First-principles data

| formula | symmetry | theory | work function Φ of the most stable surface in its lowest-energy termination (N-rich limit) [eV] |
|---|---|---|---|
| ordered Hf0.5Zr0.5N | R-3m | r²SCAN | 2.33 |